P63/mmc Ti(0001) on Pm-3m NdZn(111)
functional: r2SCAN+rVV10
work of separation: 2.84 J/m²
shortest distance across: 2.71 Å
contact potential: 0.90 eV

tetragonal TiAlN2(001) [rock salt (100)]/cubic LaSb(100) interface
functional: r2SCAN+rVV10
work of separation: 1.27 J/m²
shortest distance across: 2.83 Å
contact potential: -2.25 eV

Fm-3m ScSb(100) on F-43m GaAs(110)
functional: r2SCAN+rVV10
remark: this method failed a lab check: work of separation
work of separation: 0.57 J/m²

Pnma MoO3(100) on F-43m CdS(100)
functional: r2SCAN+rVV10
work of separation: 0.29 J/m²
shortest distance across: 2.49 Å
interface dipole: 1.36 eV

Rh(001)/SnO2(110) interface
functional: r2SCAN+rVV10
remark: this method failed a lab check: a work of adhesion's change between two substrates
work of separation: 1.99 J/m²
work of adhesion (at most twice the metal's surface energy): 1.99 J/m²
contact angle: 111 degrees

C40 NbGe2(10-10)/cementite-type Cr3C(001) interface
functional: r2SCAN+rVV10
work of separation: 4.61 J/m²
shortest distance across: 2.37 Å
contact potential: -0.56 eV

tetragonal TiAlN2(001) [rock salt (100)]/hexagonal CdS(10-10) interface
functional: r2SCAN+rVV10
remark: this method failed a lab check: work of separation
work of separation: 1.03 J/m²

cubic C(100)/cubic IrP3(100) interface
functional: r2SCAN+rVV10
work of separation: 3.13 J/m²
shortest distance across: 1.76 Å
interface dipole: -0.25 eV

L12 NbRh3(100)/monoclinic CoGe(001) interface
functional: r2SCAN+rVV10
work of separation: 4.46 J/m²
shortest distance across: 2.38 Å
contact potential: 0.99 eV

P-3c1 Mg4Ta2O9(0001) on R-3c Fe2O3(0001)
functional: r2SCAN+rVV10
work of separation: 3.12 J/m²
shortest distance across: 2.08 Å
interface dipole: -1.48 eV

rhombohedral RbYS2(0001)/cubic Ge(100) interface
functional: r2SCAN+rVV10
work of separation: 0.40 J/m²
shortest distance across: 3.55 Å
interface dipole: -3.29 eV

orthorhombic Sr2Ta2O7(010)/tetragonal LaCuOS(102) interface
functional: r2SCAN+rVV10
work of separation: 0.91 J/m²
shortest distance across: 2.41 Å
interface dipole: -0.27 eV

hexagonal PdTe(0001)/cubic ZrMo2(111) interface
functional: r2SCAN+rVV10
work of separation: 3.41 J/m²
shortest distance across: 2.52 Å
contact potential: -0.02 eV

cubic SiGe(110)/tetragonal PbTiO3(100) interface
functional: r2SCAN+rVV10
work of separation: 1.03 J/m²
shortest distance across: 1.62 Å
interface dipole: 1.13 eV

CrB-type TaB(010)/cubic CdS(110) interface
functional: r2SCAN+rVV10
remark: this method failed a lab check: work of separation
work of separation: 2.43 J/m²

monoclinic ZrSe3(001)/trigonal SrMg2As2(0001) interface
functional: r2SCAN+rVV10
work of separation: 0.57 J/m²
shortest distance across: 2.65 Å
interface dipole: 1.35 eV